Simulation summary

LiMgF3 (C2/m) was studied in PBE0, where its atomic volume equals 10.9 Å³ per atom. Within DFT (r2SCAN), CsNb3Se6 (P6322) is found to have an atomic volume of 29.8 Å³ per atom.